Q: What does HSE06 on r2SCAN geometries give for an O atom (bonded to 1 In, 1 Ga and 1 Zn at 1.81 to 2.15 Å) in underdense amorphous InGaZnO4 of density 4.75 g/cm³ (quenched sample no. 7, free of defects) (remark: such values missed their lab check; a learned potential made the glass)?
A: The ¹⁷O NMR quadrupolar coupling parameter C_Q is 5.29 MHz.

Task: estimate the r2SCAN with semicore states result for an O atom (bonded to 3 In and 1 Zn at 2.11 to 2.19 Å) in non-crystalline In–Ga–Zn oxide with [In]:[Ga]:[Zn] = 4:1:1 (quenched sample no. 3, free of defects) (remark: such values missed their lab check; a learned potential made the glass).
Answer: ¹⁷O NMR quadrupolar coupling parameter C_Q 1.06 MHz

Q: What does HSE06 on r2SCAN geometries give for an O atom (bonded to 1 In, 1 Ga and 2 Zn; 3.42 Å from the defect) at an O vacancy (charge +2; the missing O was bonded to 1 In and 3 Zn; nearest metals Zn at 2.0 Å, Zn at 2.0 Å, Zn at 2.3 Å, In at 2.4 Å and In at 3.3 Å) in non-crystalline In–Ga–Zn oxide with [In]:[Ga]:[Zn] = 1:1:2 (remark: such values missed their lab check; a learned potential made the glass; includes a lasting rearrangement of the glass)?
A: The ¹⁷O NMR quadrupolar coupling parameter C_Q is 3.22 MHz.

Q: What does HSE06 on r2SCAN geometries give for an O atom (bonded to 2 In and 1 Zn; to 3 In and 1 Zn without the defect; 3.07 Å from the defect) at an O vacancy holding two H (charge 0; as two H on metals; the missing O was bonded to 4 In; nearest metals In at 1.9 Å, In at 2.4 Å, In at 2.6 Å, In at 3.5 Å and In at 3.6 Å) in amorphous In-Ga-Zn oxide (In:Ga:Zn = 2:1:1) (remark: such values missed their lab check; a learned potential made the glass; includes a lasting rearrangement of the glass; the sign means little, as η is near 1)?
A: The ¹⁷O NMR quadrupolar coupling parameter C_Q is -2.93 MHz.